Simulation summary

At the HSE06 level, oxygen vacancy with 2 incorporated hydrogen atoms near the interface of amorphous Al2O3 on amorphous SiO2 (d_int = 1.7 Å (in a-SiO2, from interface #1)) (remark: one site in one model) shows a net spin moment of the cell at charge +1 of 1 μB and a Hirshfeld spin population of the most spin-polarized atom, Si, charge state +1 of 0.40 μB.

According to HSE06, interstitial Si near the interface of Si4O5N2 on Si(001) (1.6 Å into the Si from interface 1, bonded to 1 N + 1 O + 1 Si at charge +2, bonded to 2 Si at charge -1) (remark: one site in one model; its depth differs with its charge) has a net spin moment of the cell at charge -1 of 1 μB, a nearest-neighbour distance of the Si atom (Si–Si), q = -1 of 2.262 Å, an IAO charge of the Si atom, charge state -1 of -0.28 e and a Hirshfeld spin population of the most spin-polarized atom, Si, charge state -1 of 0.34 μB.

At the HSE06 level, interstitial O near the interface of amorphous HfO2 on amorphous Al2O3 (5.1 Å into the amorphous Al2O3 from interface 2, bonded to 2 O at charge +2, bonded to 3 Al at charge -2) (remark: one site in one model; the defect moves or rebonds away from this site) shows a net spin moment of the cell at charge -1 of 1 μB, a d(O–Al), shortest bond of the O atom, q = -1 of 1.797 Å, an IAO charge of the O atom, charge state -1 of -0.89 e and a Hirshfeld spin population of the most spin-polarized atom, O, charge state -1 of 0.71 μB.

According to HSE06+D3(BJ), an O vacancy near the a-HfO2/monolayer-WSe2 interface (site in the amorphous HfO2 film, 2.0 Å off interface 1, CN = 3 (Hf)) (remark: one site in one model) has a net spin moment of the cell at charge +1 of 1 μB, a shortest Hf···Hf separation across the vacancy, charge state +1 of 3.25 Å and a Hirshfeld spin population of the most spin-polarized atom, Hf, charge state +1 of 0.35 μB.

According to HSE06, a V_O carrying 2 extra H atoms near the Al2O3/GaN(0001) heterointerface (interface 1 between GaN (Ga face, (0001)) and amorphous Al2O3, 2.7 Å into the Al2O3) (remark: one site in one model) has a net spin moment of the cell at charge +1 of 1 μB and a Hirshfeld spin population of the most spin-polarized atom, H, charge state +1 of 0.33 μB.

According to HSE06, In_Hf near the a-HfO2/a-InGaZn4O7 interface (site in the amorphous HfO2 film, 6.0 Å off interface 2, CN = 6 (O)) (remark: one site in one model) has a net spin moment of the cell at charge 0 of 1 μB, a d(In–O), shortest bond of the In atom, q = 0 of 2.024 Å, an IAO charge of the In atom, charge state 0 of 1.17 e and a Hirshfeld spin population of the most spin-polarized atom, O, charge state 0 of 0.72 μB.

At the RPBE-D3(0) on r2SCAN+rVV10 geometries level, one H2 molecule on free-standing graphene with a trivacancy (dissociated, with chemical bonding to the sheet) (remark: bonds of the sheet break open; one such state, which may not be the lowest) shows a total magnetic moment μ_tot (spin contribution) of 1.96 μB.

According to HSE06, a V_As+2H defect near the interface of Al2O3 on GaAs(001) with an As-terminated surface (depth 0.7 Å in the GaAs, upper As-terminated (001) face against Al2O3, interface 1) (remark: one site in one model) has a net spin moment of the cell at charge +1 of 0.00 μB.

According to HSE06, defect complex of an oxygen vacancy and an added sulfur atom near the a-SiO2/a-InGaZnO4 heterointerface (model 2) (d_int = 1.3 Å (in a-InGaZnO4, from interface #2)) (remark: one site in one model; the passivant doesn't stay bonded at the defect; its depth differs with its charge) has a net spin moment of the cell at charge +6 of 0.00 μB, a d(S–O), shortest bond of the S atom, q = +6 of 1.519 Å and an IAO charge of the S atom, charge state +6 of 1.71 e.

At the HSE06 level, interstitial hydrogen close to the interface of SiO2 with the (1-100) face of 4H-SiC (1.7 Å inside a-SiO2 from interface 1, O coordination number 1 (q = +1) and 1 (q = -1)) (remark: one site in one model; its rebonding leaves an atom further out short of a bond; involves a charge that breaks a bond of the interface's own; the H stays a proton, with its electrons on the stack's own atoms) shows a net spin moment of the cell at charge 0 of 1 μB, a d(H–O), shortest bond of the H atom, q = 0 of 0.963 Å, an IAO charge of the H atom, charge state 0 of 0.39 e and a Hirshfeld spin population of the most spin-polarized atom, C, charge state 0 of 0.58 μB.

At the HSE06 level, an O vacancy in the near-interface region of SiO2 on strained Si0.75Ge0.25(110) (matched to Si) (site in the amorphous SiO2 film, 0.3 Å off interface 1, CN = 2 (Si)) (remark: one site in one model) shows a net spin moment of the cell at charge 0 of 0.00 μB and a shortest Si···Si separation across the vacancy, charge state 0 of 2.43 Å.

At the r2SCAN+rVV10 level, one H atom on free-standing graphene with a divacancy rebuilt as three pentagons and three heptagons (at the transition state for passing through) (remark: bonds of the sheet break open) shows a total magnetic moment μ_tot (spin contribution) of 0.00 μB.

According to HSE06, N_O near the a-Al2O3/a-InGaZn4O7 interface (site in the amorphous InGaZn4O7 film, 1.0 Å off interface 1, bonds to 1 aluminum, 2 gallium and 1 zinc) (remark: one site in one model) has a net spin moment of the cell at charge +3 of 2 μB, a d(N–O), shortest bond of the N atom, q = +3 of 1.225 Å, an IAO charge of the N atom, charge state +3 of -0.14 e and a Hirshfeld spin population of the most spin-polarized atom, N, charge state +3 of 1.05 μB.

According to HSE06, interstitial O near the interface of HfO2/SiO2 on Si(001) (model 2) (3.2 Å into the amorphous HfO2 from interface 3, the second interface of SiO2 with HfO2, bonded to 1 Hf + 1 Si at charge -2) (remark: one site in one model; the defect moves or rebonds away from this site) has a net spin moment of the cell at charge -2 of 0.00 μB, a d(O–Si), shortest bond of the O atom, q = -2 of 1.596 Å and an IAO charge of the O atom, charge state -2 of -0.90 e.

According to HSE06, interstitial oxygen near the interface between amorphous HfO2 and the underlying amorphous SiO2 (interface 1, 1.3 Å into a-HfO2, charge +1: bonded to 3 Hf, charge -2: bonded to 1 Hf + 1 Si) (remark: one site in one model; its depth differs with its charge) has a net spin moment of the cell at charge -2 of 0.00 μB, a d(O–Si), shortest bond of the O atom, q = -2 of 1.663 Å and an IAO charge of the O atom, charge state -2 of -0.81 e.

According to HSE06, V_O–S complex near the a-HfO2/a-In2O3 interface (d_int = 5.4 Å (in a-HfO2, from interface #1)) (remark: one site in one model) has a net spin moment of the cell at charge +3 of 1 μB, a d(S–O), shortest bond of the S atom, q = +3 of 1.567 Å, an IAO charge of the S atom, charge state +3 of 0.47 e and a Hirshfeld spin population of the most spin-polarized atom, S, charge state +3 of 0.61 μB.

According to HSE06, substitutional Si on the Ga site in freestanding GaTe monolayer (remark: such sites, shapes and spins missed their lab check) has a net spin magnetic moment (q = -1) of 0.0 μB, a nearest-neighbour Si–Ga distance in charge state -1 of 2.45 Å and a net atomic charge of Si from Bader analysis, charge state -1 of 0.35 e.

According to HSE06, a near-interface O vacancy complexed with 2 H atoms at o-Hf0.5Zr0.5O2(100)/a-SiO2 (d_int = 1.9 Å (in a-SiO2, from interface #1)) (remark: one site in one model; the passivant doesn't stay bonded at the defect) has a net spin moment of the cell at charge +2 of 0.00 μB.

At the HSE06 level, an In vacancy near the interface of Al2O3 on As-terminated In0.5Ga0.5As(001) (5.4 Å into the In0.5Ga0.5As from interface 2, the lower As-terminated (001) face of In0.5Ga0.5As against Al2O3, at a site bonded to 4 As) (remark: one site in one model; the defect moves or rebonds away from this site) shows a net spin moment of the cell at charge +1 of 0.00 μB and a shortest As···As separation across the vacancy, charge state +1 of 2.49 Å.

According to HSE06, H_i near the interface of Al0.5Ga0.5N grown pseudomorphically on GaN(0001) (2.4 Å into the Al0.5Ga0.5N from interface 1, the Ga face, (0001), of GaN against Al0.5Ga0.5N, bonded to 1 N at charge +1, bonded to 1 Al + 2 Ga at charge -1) (remark: one site in one model) has a net spin moment of the cell at charge 0 of 1 μB, an IAO charge of the H atom, charge state 0 of 0.04 e and a Hirshfeld spin population of the most spin-polarized atom, H, charge state 0 of 0.35 μB.

According to rev-vdW-DF2 on r2SCAN+rVV10 geometries, one N atom on free-standing monolayer h-BN with a single B vacancy whose 3 rim atoms are replaced by O (where it lands) has a total magnetic moment μ_tot (spin contribution) of 3 μB.

At the HSE06+D3(BJ) level, O at an interstitial site near the interface between the MoS2 monolayer and its amorphous HfO2 overlayer (0.0 Å into the monolayer MoS2 from interface 2, bonded to 1 Hf + 1 S at charge 0, bonded to 1 Hf + 1 S at charge -2) (remark: one site in one model) shows a net spin moment of the cell at charge -1 of 1 μB, a d(O–S), shortest bond of the O atom, q = -1 of 1.557 Å, an IAO charge of the O atom, charge state -1 of -0.82 e and a Hirshfeld spin population of the most spin-polarized atom, Mo, charge state -1 of 0.22 μB.

At the HSE06 level, interstitial oxygen near the interface between amorphous HfO2 and the underlying amorphous InGaZnO4 (3.2 Å into the amorphous HfO2 from interface 2, bonded to 1 Hf + 1 O at charge +2, bonded to 1 Ga + 2 In + 1 Zn at charge -2) (remark: one site in one model; its depth differs with its charge) shows a net spin moment of the cell at charge +1 of 1 μB, a nearest-neighbour distance of the O atom (O–O), q = +1 of 1.312 Å, an IAO charge of the O atom, charge state +1 of -0.30 e and a Hirshfeld spin population of the most spin-polarized atom, O, charge state +1 of 0.48 μB.

At the HSE06 level, a Si dangling bond (backed by two Si and one Ge) with N in place of the Si near the interface of SiO2 on Si0.5Ge0.5(001) strained to Si (0.8 angstroms inside the Si0.5Ge0.5 from interface 2) (remark: one site in one model) shows a net spin moment of the cell at charge -1 of 1 μB, a d(N–Si), shortest bond of the N atom, q = -1 of 1.795 Å, an IAO charge of the N atom, charge state -1 of -0.97 e and a Hirshfeld spin population of the most spin-polarized atom, Si, charge state -1 of 0.14 μB.

According to HSE06, an adatom of Fe on free-standing monolayer 2H-MoSe2 (remark: such sites, shapes and spins missed their lab check) has a net spin magnetic moment (q = +1) of 3 μB, a nearest-neighbour Fe–Se distance in charge state +1 of 2.43 Å, a perpendicular height of the Fe atom above the sheet's outermost atomic plane for q = +1 of 1.45 Å, a net atomic charge of Fe from Bader analysis, charge state +1 of 0.69 e, a net spin magnetic moment (q = 0) of 4 μB and a nearest-neighbour Fe–Se distance in charge state 0 of 2.46 Å.

At the HSE06 level, an O vacancy near the interface of orthorhombic Hf0.5Zr0.5O2(100) on amorphous Al2O3 (2.9 Å into the amorphous Al2O3 from interface 2, at a site bonded to 3 Al) (remark: one site in one model) shows a net spin moment of the cell at charge +1 of 1 μB, a shortest Al···Al separation across the vacancy, charge state +1 of 3.00 Å and a Hirshfeld spin population of the most spin-polarized atom, Al, charge state +1 of 0.21 μB.

At the HSE06 level, interstitial oxygen near the interface between amorphous Al2O3 and the underlying amorphous InGaZnO4 (1.5 Å into the amorphous InGaZnO4 from interface 2, bonded to 1 In + 2 O at charge +2, bonded to 1 Al + 1 Ga + 1 In + 1 Zn at charge -2) (remark: one site in one model) shows a net spin moment of the cell at charge +2 of 0.00 μB, a nearest-neighbour distance of the O atom (O–O), q = +2 of 1.377 Å and an IAO charge of the O atom, charge state +2 of -0.01 e.

At the HSE06 level, an O vacancy near the interface of amorphous Al2O3 on bixbyite In2O3(001) (1.1 Å into the amorphous Al2O3 from interface 2, at a site bonded to 3 Al + 1 In) (remark: one site in one model) shows a net spin moment of the cell at charge 0 of 0.00 μB and a shortest Al-In internuclear distance across the vacancy with the defect in charge state 0 of 3.18 Å.

At the HSE06 level, an O vacancy plus F close to the interface between SiO2 and the (1-100) face of GaN (d_int = 0.7 Å (in a-SiO2, from interface #1)) (remark: one site in one model) shows a net spin moment of the cell at charge +1 of 0.00 μB, a d(F–Si), shortest bond of the F atom, q = +1 of 1.664 Å and an IAO charge of the F atom, charge state +1 of -0.44 e.

At the rev-vdW-DF2 on r2SCAN+rVV10 geometries level, a single chlorine atom on a pristine suspended single-layer 1H-MoS2 membrane (at the penetration transition state) (remark: bonds of the sheet break open; new bonds form within the sheet) shows a total magnetic moment μ_tot (spin contribution) of 1 μB.

At the RPBE-D3(0) on r2SCAN+rVV10 geometries level, one Ar atom on free-standing graphene with a trivacancy (in its physisorption well) shows a total magnetic moment μ_tot (spin contribution) of 1 μB.

At the HSE06 level, an O vacancy near the interface of amorphous SiO2 on β-Ga2O3(-201) (1.0 Å into the β-Ga2O3 from interface 1, at a site bonded to 3 Ga) (remark: one site in one model) shows a net spin moment of the cell at charge 0 of 0.00 μB and a shortest Ga···Ga separation across the vacancy, charge state 0 of 2.44 Å.